Calculated properties

- stannite Cu2MnSnS4 [I-42m]: PBE V/N 20.7 A^3/atom